Relaxed structures from a DFT study of CH3O adsorbed on Mo(110) precovered with 2.3 acac per nm²

They can include metastable forms and reference structures, such as a clean host or a free molecule. Learned potentials proposed many of the starting structures, and made any amorphous part.

A slab (C21H31Mo100O9), relaxed in rev-vdW-DF2 with the first 50 atoms held:
161
Lattice="13.6343 0 0 -4.5448 12.8545 0 0 0 25" pbc="T T F"
Mo 0 0 6
Mo 2.727 0 6
Mo 5.454 0 6
Mo 8.181 0 6
Mo 10.907 0 6
Mo -0.909 2.571 6
Mo 1.818 2.571 6
Mo 4.545 2.571 6
Mo 7.272 2.571 6
Mo 9.998 2.571 6
Mo -1.818 5.142 6
Mo 0.909 5.142 6
Mo 3.636 5.142 6
Mo 6.363 5.142 6
Mo 9.089 5.142 6
Mo -2.727 7.713 6
Mo 0 7.713 6
Mo 2.727 7.713 6
Mo 5.454 7.713 6
Mo 8.181 7.713 6
Mo -3.636 10.284 6
Mo -0.909 10.284 6
Mo 1.818 10.284 6
Mo 4.545 10.284 6
Mo 7.272 10.284 6
Mo 0.909 1.286 8.226
Mo 3.636 1.286 8.226
Mo 6.363 1.286 8.226
Mo 9.089 1.286 8.226
Mo 11.816 1.286 8.226
Mo 0 3.856 8.226
Mo 2.727 3.856 8.226
Mo 5.454 3.856 8.226
Mo 8.181 3.856 8.226
Mo 10.907 3.856 8.226
Mo -0.909 6.427 8.226
Mo 1.818 6.427 8.226
Mo 4.545 6.427 8.226
Mo 7.272 6.427 8.226
Mo 9.999 6.427 8.226
Mo -1.818 8.998 8.226
Mo 0.909 8.998 8.226
Mo 3.636 8.998 8.226
Mo 6.363 8.998 8.226
Mo 9.089 8.998 8.226
Mo -2.727 11.569 8.226
Mo 0 11.569 8.226
Mo 2.727 11.569 8.226
Mo 5.454 11.569 8.226
Mo 8.181 11.569 8.226
Mo 0.027 0.022 10.431
Mo 4.546 2.548 10.45
Mo 0.923 5.149 10.421
Mo 9.094 5.178 10.429
Mo 0.009 7.691 10.408
Mo 5.447 7.698 10.446
Mo 8.172 7.716 10.421
Mo 4.577 10.312 10.424
Mo -1.781 12.84 10.435
Mo 0.919 12.848 10.435
Mo 10.938 0.015 10.47
Mo 1.819 2.576 10.464
Mo 7.276 2.566 10.468
Mo 9.988 2.564 10.47
Mo 12.704 2.582 10.491
Mo 3.648 5.121 10.473
Mo 6.363 5.139 10.465
Mo 11.813 5.119 10.484
Mo -2.723 7.723 10.461
Mo 2.711 7.71 10.474
Mo -0.908 10.294 10.469
Mo 1.812 10.275 10.486
Mo 7.273 10.286 10.48
Mo 9.98 10.3 10.469
Mo 3.677 12.852 10.457
Mo 0.952 1.23 12.516
Mo -1.805 8.963 12.54
Mo 3.739 1.245 12.61
Mo 6.393 1.258 12.602
Mo 8.168 3.812 12.632
Mo 2.618 3.881 12.629
Mo 10.849 3.906 12.648
Mo -0.937 6.386 12.608
Mo 4.539 6.42 12.592
Mo 7.254 6.374 12.628
Mo 9.938 6.39 12.629
Mo 9.012 8.906 12.649
Mo 3.668 8.98 12.611
Mo 6.357 8.972 12.602
Mo -2.756 11.545 12.638
Mo 2.68 11.46 12.615
Mo 9.068 1.17 12.693
Mo 11.857 1.35 12.655
Mo 5.422 3.724 12.719
Mo 0.116 3.887 12.739
Mo 1.894 6.428 12.656
Mo 0.751 8.907 12.666
Mo -0.003 11.561 12.704
Mo 5.464 11.555 12.659
Mo 8.207 11.647 12.711
O -3.104 9.872 14.039
O 3.807 2.924 14.091
O 11.994 2.956 14.13
O 5.803 5.465 14.103
O 10.553 5.32 14.336
O 1.625 7.859 14.295
O 0.341 10.29 14.336
O 5.912 10.286 14.32
O 7.784 1.294 14.357
C 7.061 3.545 14.512
C 7.133 5.028 14.529
C 8.29 10.314 14.47
C 9.643 10.908 14.539
C 8.207 2.617 14.617
C -1.865 5.972 14.632
C 2.811 8.547 14.623
C 2.781 10.027 14.586
C 1.58 10.914 14.596
C 7.041 11.065 14.637
C -0.679 5.113 14.721
H 8.24 9.207 14.722
C -0.599 3.655 14.773
H 6.122 3.112 14.914
H 3.609 10.445 15.171
H 0.142 5.577 15.28
C 3.698 2.927 15.519
H 3.749 6.819 15.517
H 10.801 7.711 15.48
H 9.984 1.961 15.647
H 7.468 6.875 15.603
H -2.387 11.869 15.624
H 0.658 12.569 15.625
H 0.318 1.919 15.651
C 7.603 5.792 15.746
C -2.013 7.018 15.716
C 3.587 7.887 15.737
H 5.8 12.465 15.687
H 2.743 2.467 15.807
C 9.17 2.689 15.778
H -1.087 7.606 15.815
C -3.425 11.54 15.791
C 1.488 11.86 15.774
C 6.772 11.967 15.819
H 4.525 2.333 15.947
C -0.016 2.928 15.945
H 9.624 3.685 15.854
H 3.749 3.963 15.894
H 8.671 5.607 15.918
H 4.566 8.368 15.869
H 2.414 12.441 15.886
H 7.538 12.747 15.919
H -4.017 12.417 16.083
H 0.842 3.483 16.347
H 7.028 5.481 16.639
H -3.434 10.814 16.626
H 8.64 2.457 16.721
H -0.77 2.828 16.75
H -2.229 6.535 16.689
H 3.022 7.963 16.687
H 1.3 11.287 16.701
H 6.74 11.378 16.756

A slab (C21H31Mo100O9), relaxed in rev-vdW-DF2 with the first 50 atoms held:
161
Lattice="13.6343 0 0 -4.5448 12.8545 0 0 0 25" pbc="T T F"
Mo 0 0 6
Mo 2.727 0 6
Mo 5.454 0 6
Mo 8.181 0 6
Mo 10.907 0 6
Mo -0.909 2.571 6
Mo 1.818 2.571 6
Mo 4.545 2.571 6
Mo 7.272 2.571 6
Mo 9.998 2.571 6
Mo -1.818 5.142 6
Mo 0.909 5.142 6
Mo 3.636 5.142 6
Mo 6.363 5.142 6
Mo 9.089 5.142 6
Mo -2.727 7.713 6
Mo 0 7.713 6
Mo 2.727 7.713 6
Mo 5.454 7.713 6
Mo 8.181 7.713 6
Mo -3.636 10.284 6
Mo -0.909 10.284 6
Mo 1.818 10.284 6
Mo 4.545 10.284 6
Mo 7.272 10.284 6
Mo 0.909 1.286 8.226
Mo 3.636 1.286 8.226
Mo 6.363 1.286 8.226
Mo 9.089 1.286 8.226
Mo 11.816 1.286 8.226
Mo 0 3.856 8.226
Mo 2.727 3.856 8.226
Mo 5.454 3.856 8.226
Mo 8.181 3.856 8.226
Mo 10.907 3.856 8.226
Mo -0.909 6.427 8.226
Mo 1.818 6.427 8.226
Mo 4.545 6.427 8.226
Mo 7.272 6.427 8.226
Mo 9.999 6.427 8.226
Mo -1.818 8.998 8.226
Mo 0.909 8.998 8.226
Mo 3.636 8.998 8.226
Mo 6.363 8.998 8.226
Mo 9.089 8.998 8.226
Mo -2.727 11.569 8.226
Mo 0 11.569 8.226
Mo 2.727 11.569 8.226
Mo 5.454 11.569 8.226
Mo 8.181 11.569 8.226
Mo 0.027 0.022 10.431
Mo 4.546 2.548 10.45
Mo 0.922 5.149 10.421
Mo 9.094 5.178 10.429
Mo 0.008 7.692 10.408
Mo 5.447 7.698 10.446
Mo 8.172 7.716 10.421
Mo 4.577 10.311 10.425
Mo -1.781 12.841 10.434
Mo 0.919 12.848 10.436
Mo 10.938 0.015 10.471
Mo 1.819 2.576 10.464
Mo 7.276 2.566 10.469
Mo 9.988 2.564 10.47
Mo 12.704 2.582 10.491
Mo 3.648 5.121 10.473
Mo 6.363 5.139 10.465
Mo 11.813 5.119 10.485
Mo -2.723 7.723 10.462
Mo 2.711 7.71 10.474
Mo -0.908 10.293 10.469
Mo 1.811 10.275 10.486
Mo 7.274 10.286 10.48
Mo 9.98 10.301 10.469
Mo 3.677 12.852 10.456
Mo 0.952 1.231 12.516
Mo -1.805 8.963 12.541
Mo 3.738 1.245 12.611
Mo 6.393 1.259 12.603
Mo 8.168 3.813 12.632
Mo 2.619 3.881 12.629
Mo 10.849 3.908 12.647
Mo -0.936 6.386 12.608
Mo 4.54 6.42 12.592
Mo 7.255 6.375 12.628
Mo 9.937 6.391 12.627
Mo 9.013 8.908 12.65
Mo 3.669 8.98 12.61
Mo 6.358 8.973 12.602
Mo -2.755 11.545 12.638
Mo 2.681 11.461 12.615
Mo 9.068 1.171 12.693
Mo 11.858 1.35 12.655
Mo 5.424 3.726 12.72
Mo 0.116 3.885 12.739
Mo 1.894 6.428 12.656
Mo 0.751 8.908 12.667
Mo -0.004 11.561 12.703
Mo 5.464 11.556 12.659
Mo 8.207 11.648 12.711
O -3.103 9.875 14.041
O 3.809 2.926 14.091
O 11.993 2.956 14.129
O 5.804 5.465 14.104
O 10.557 5.324 14.334
O 1.628 7.86 14.294
O 0.346 10.291 14.336
O 5.913 10.286 14.321
O 7.786 1.294 14.357
C 7.063 3.545 14.513
C 7.135 5.028 14.528
C 8.29 10.316 14.47
C 9.642 10.91 14.539
C 8.211 2.617 14.616
C -1.86 5.973 14.633
C 2.813 8.547 14.623
C 2.785 10.025 14.588
C 1.586 10.915 14.597
C 7.041 11.066 14.637
C -0.677 5.111 14.724
H 8.242 9.209 14.724
C -0.6 3.653 14.774
H 6.126 3.114 14.92
H 3.614 10.443 15.172
H 0.145 5.574 15.284
C 3.701 2.934 15.519
H 3.753 6.816 15.51
H 10.807 7.716 15.474
H 0.318 1.915 15.648
H 9.986 1.958 15.649
H 7.471 6.878 15.598
H -2.389 11.873 15.624
H 0.663 12.57 15.624
C 7.605 5.794 15.744
C -2.007 7.023 15.714
C 3.592 7.883 15.734
H 5.796 12.459 15.693
H 2.743 2.479 15.807
C 9.173 2.689 15.778
H -1.082 7.611 15.811
C -3.428 11.546 15.79
C 1.494 11.862 15.775
C 6.773 11.967 15.82
H 4.524 2.337 15.949
C -0.018 2.923 15.946
H 9.629 3.684 15.854
H 3.757 3.971 15.889
H 8.673 5.61 15.918
H 4.571 8.363 15.865
H 2.42 12.443 15.886
H 7.534 12.751 15.918
H -4.018 12.427 16.076
H 0.837 3.478 16.353
H 7.03 5.486 16.638
H -3.441 10.824 16.627
H 8.642 2.459 16.721
H -0.775 2.82 16.747
H -2.225 6.543 16.689
H 3.029 7.956 16.685
H 1.307 11.288 16.702
H 6.747 11.378 16.757

A slab (C21H31Mo100O9), relaxed in rev-vdW-DF2 with the first 50 atoms held:
161
Lattice="13.6343 0 0 -4.5448 12.8545 0 0 0 25" pbc="T T F"
Mo 0 0 6
Mo 2.727 0 6
Mo 5.454 0 6
Mo 8.181 0 6
Mo 10.907 0 6
Mo -0.909 2.571 6
Mo 1.818 2.571 6
Mo 4.545 2.571 6
Mo 7.272 2.571 6
Mo 9.998 2.571 6
Mo -1.818 5.142 6
Mo 0.909 5.142 6
Mo 3.636 5.142 6
Mo 6.363 5.142 6
Mo 9.089 5.142 6
Mo -2.727 7.713 6
Mo 0 7.713 6
Mo 2.727 7.713 6
Mo 5.454 7.713 6
Mo 8.181 7.713 6
Mo -3.636 10.284 6
Mo -0.909 10.284 6
Mo 1.818 10.284 6
Mo 4.545 10.284 6
Mo 7.272 10.284 6
Mo 0.909 1.286 8.226
Mo 3.636 1.286 8.226
Mo 6.363 1.286 8.226
Mo 9.089 1.286 8.226
Mo 11.816 1.286 8.226
Mo 0 3.856 8.226
Mo 2.727 3.856 8.226
Mo 5.454 3.856 8.226
Mo 8.181 3.856 8.226
Mo 10.907 3.856 8.226
Mo -0.909 6.427 8.226
Mo 1.818 6.427 8.226
Mo 4.545 6.427 8.226
Mo 7.272 6.427 8.226
Mo 9.999 6.427 8.226
Mo -1.818 8.998 8.226
Mo 0.909 8.998 8.226
Mo 3.636 8.998 8.226
Mo 6.363 8.998 8.226
Mo 9.089 8.998 8.226
Mo -2.727 11.569 8.226
Mo 0 11.569 8.226
Mo 2.727 11.569 8.226
Mo 5.454 11.569 8.226
Mo 8.181 11.569 8.226
Mo 7.272 2.538 10.408
Mo 12.716 2.549 10.437
Mo 1.8 2.557 10.435
Mo 4.559 2.592 10.433
Mo 11.809 5.134 10.417
Mo 2.722 7.724 10.428
Mo 5.428 7.715 10.413
Mo -0.933 10.255 10.426
Mo 1.832 10.298 10.443
Mo -4.54 12.839 10.44
Mo 3.632 12.848 10.443
Mo 2.73 0.009 10.485
Mo 5.438 0.019 10.475
Mo 10.907 0.024 10.461
Mo 9.995 2.578 10.497
Mo 0.895 5.139 10.466
Mo 3.613 5.149 10.476
Mo 6.373 5.147 10.458
Mo 9.105 5.129 10.488
Mo -0.006 7.721 10.473
Mo 8.17 7.715 10.473
Mo 10.888 7.695 10.47
Mo 4.565 10.287 10.477
Mo 7.278 10.284 10.489
Mo 9.999 10.25 10.464
Mo 11.927 1.304 12.613
Mo 0.917 1.354 12.636
Mo 2.778 3.852 12.625
Mo 5.549 3.857 12.563
Mo 10.984 3.88 12.646
Mo 0.057 3.95 12.605
Mo -0.964 6.443 12.645
Mo 7.245 6.433 12.587
Mo 4.547 6.455 12.619
Mo 1.813 6.604 12.641
Mo 0.912 9.046 12.621
Mo 3.648 8.994 12.647
Mo 0.026 11.538 12.613
Mo -2.651 11.645 12.628
Mo 2.731 11.59 12.571
Mo 8.144 11.597 12.607
Mo 6.361 1.214 12.654
Mo 9.065 1.328 12.691
Mo 3.634 1.452 12.678
Mo 8.06 3.831 12.678
Mo 9.886 6.385 12.656
Mo 6.34 8.923 12.724
Mo -1.82 9.011 12.674
Mo 9.149 9.032 12.698
Mo 5.505 11.615 12.652
O 1.436 4.829 14.044
O 4.27 4.751 13.998
O 3.999 10.664 14.079
O 11.198 2.411 14.236
O 4.926 0.972 14.299
O 2.179 1.29 14.31
O 10.052 4.897 14.269
O -0.492 9.014 14.339
O 8.607 10.299 14.313
C 0.139 5.287 14.516
C 0.239 6.761 14.46
C 6.239 10.232 14.491
C -0.88 7.692 14.627
C 4.894 9.629 14.555
C 0.15 12.479 14.642
C -2.49 12.767 14.618
C 9.968 1.853 14.673
C 8.85 2.799 14.735
C 8.865 4.261 14.691
H 1.259 7.178 14.736
C 7.497 9.502 14.662
H 6.284 11.336 14.724
C -1.233 11.998 14.66
H -1.324 11.058 15.215
H 8.005 2.42 15.319
C 4.226 4.629 15.43
H 2.137 12.184 15.443
H 7.9 6.027 15.473
H 0.133 0.164 15.568
H -0.218 3.439 15.574
H 3.283 8.688 15.642
H 10.993 0.263 15.707
H 4.286 3.562 15.698
C -0.335 4.523 15.729
H -2.601 8.401 15.689
C 1.089 11.97 15.71
C 8.152 5.005 15.789
H 3.276 5.053 15.79
H -2.347 6.647 15.833
C -1.834 7.618 15.794
H 8.712 8.119 15.78
C 4.343 8.947 15.79
H 0.978 10.885 15.844
C -3.438 12.546 15.776
C 10.154 0.955 15.875
H -1.403 4.711 15.902
H 5.073 5.181 15.861
C 7.782 8.693 15.903
H -3.609 11.475 15.947
H 4.887 8.015 15.991
H 9.245 0.364 16.068
H 7.224 4.485 16.065
H 6.97 7.992 16.125
H 0.238 4.822 16.626
H 1.529 0.143 16.693
H 8.797 5.069 16.688
H -1.296 7.779 16.747
H 4.426 9.609 16.671
H 0.868 12.47 16.673
H 10.383 1.554 16.776
H 7.906 9.371 16.769

A slab (C21H31Mo100O9), relaxed in rev-vdW-DF2 with the first 50 atoms held:
161
Lattice="13.6343 0 0 -4.5448 12.8545 0 0 0 25" pbc="T T F"
Mo 0 0 6
Mo 2.727 0 6
Mo 5.454 0 6
Mo 8.181 0 6
Mo 10.907 0 6
Mo -0.909 2.571 6
Mo 1.818 2.571 6
Mo 4.545 2.571 6
Mo 7.272 2.571 6
Mo 9.998 2.571 6
Mo -1.818 5.142 6
Mo 0.909 5.142 6
Mo 3.636 5.142 6
Mo 6.363 5.142 6
Mo 9.089 5.142 6
Mo -2.727 7.713 6
Mo 0 7.713 6
Mo 2.727 7.713 6
Mo 5.454 7.713 6
Mo 8.181 7.713 6
Mo -3.636 10.284 6
Mo -0.909 10.284 6
Mo 1.818 10.284 6
Mo 4.545 10.284 6
Mo 7.272 10.284 6
Mo 0.909 1.286 8.226
Mo 3.636 1.286 8.226
Mo 6.363 1.286 8.226
Mo 9.089 1.286 8.226
Mo 11.816 1.286 8.226
Mo 0 3.856 8.226
Mo 2.727 3.856 8.226
Mo 5.454 3.856 8.226
Mo 8.181 3.856 8.226
Mo 10.907 3.856 8.226
Mo -0.909 6.427 8.226
Mo 1.818 6.427 8.226
Mo 4.545 6.427 8.226
Mo 7.272 6.427 8.226
Mo 9.999 6.427 8.226
Mo -1.818 8.998 8.226
Mo 0.909 8.998 8.226
Mo 3.636 8.998 8.226
Mo 6.363 8.998 8.226
Mo 9.089 8.998 8.226
Mo -2.727 11.569 8.226
Mo 0 11.569 8.226
Mo 2.727 11.569 8.226
Mo 5.454 11.569 8.226
Mo 8.181 11.569 8.226
Mo 0.025 0.002 10.449
Mo 5.48 0.029 10.427
Mo 8.198 0.005 10.421
Mo 9.076 5.131 10.437
Mo -1.818 5.161 10.424
Mo 0.922 5.15 10.428
Mo 6.377 5.159 10.416
Mo -0.027 7.721 10.447
Mo 5.458 7.688 10.411
Mo 10.885 7.71 10.444
Mo -3.599 10.317 10.426
Mo 6.354 12.848 10.44
Mo 2.765 0.005 10.459
Mo 1.801 2.554 10.467
Mo 4.516 2.586 10.497
Mo 7.277 2.573 10.458
Mo 10.012 2.552 10.482
Mo 12.715 2.563 10.481
Mo 3.631 5.12 10.498
Mo 2.724 7.709 10.469
Mo 8.168 7.717 10.481
Mo -0.91 10.302 10.482
Mo 1.793 10.298 10.466
Mo 4.53 10.293 10.459
Mo 7.263 10.277 10.471
Mo 6.417 1.289 12.543
Mo 3.629 8.941 12.544
Mo 0.884 1.175 12.613
Mo 9.096 1.294 12.649
Mo 8.143 3.921 12.588
Mo 10.849 3.94 12.642
Mo -0.846 6.405 12.557
Mo 1.717 6.381 12.641
Mo 4.512 6.368 12.646
Mo 0.866 8.968 12.644
Mo 9.076 9.024 12.617
Mo 5.409 11.522 12.649
Mo 8.121 11.495 12.619
Mo -2.738 11.559 12.648
Mo 2.699 11.575 12.642
Mo 11.819 1.196 12.663
Mo 3.682 1.377 12.656
Mo -0.066 3.835 12.651
Mo 2.615 3.825 12.702
Mo 5.572 3.898 12.676
Mo 7.355 6.447 12.657
Mo 10.026 6.439 12.659
Mo 6.179 8.917 12.656
Mo -1.901 8.972 12.671
Mo 0.032 11.671 12.7
O 2.38 9.914 14.042
O -2.026 7.224 14.115
O 10.506 1.723 14.24
O -0.38 1.5 14.256
O 3.557 2.809 14.309
O 2.418 5.315 14.297
O 7.074 7.888 14.259
O 5.792 10.328 14.315
O -2.249 10.371 14.352
C 0.142 10.362 14.478
C 8.243 8.588 14.634
C 8.215 10.074 14.568
C 1.501 10.944 14.557
C 7.016 10.954 14.605
C -1.097 11.129 14.646
C -0.294 2.854 14.671
C 10.694 3.054 14.67
C 4.75 3.458 14.69
C 12.058 3.558 14.742
C 3.666 5.869 14.666
H 0.107 9.256 14.723
C 4.762 4.914 14.772
H 9.047 10.489 15.152
H -1.512 4.483 15.321
H 5.622 5.299 15.329
H 5.762 1.668 15.352
H 8.67 3.273 15.375
H -0.539 6.879 15.538
C -1.599 7.176 15.49
H 2.793 7.664 15.493
H 1.618 2.574 15.64
H -2.292 12.604 15.649
C 5.525 2.679 15.725
C 9.698 3.469 15.723
H 9.122 6.908 15.663
H 3.113 11.868 15.662
H 6.076 12.583 15.671
C 0.644 3.042 15.841
C 3.553 6.912 15.756
C 8.878 7.966 15.849
C 2.071 11.548 15.82
C 6.92 11.889 15.79
C -1.344 12.065 15.805
H 9.781 4.541 15.949
H 4.513 7.433 15.891
H -1.721 8.173 15.941
H 7.836 12.49 15.885
H -0.55 12.816 15.901
H 6.469 3.181 15.974
H 0.824 4.111 16.021
H -2.213 6.452 16.045
H 9.787 8.507 16.136
H 1.49 12.424 16.134
H 4.923 2.578 16.649
H 2.052 10.804 16.638
H 9.863 2.894 16.655
H 3.269 6.44 16.716
H 8.165 8.009 16.694
H 6.775 11.302 16.716
H 0.207 2.593 16.753
H -1.412 11.498 16.754
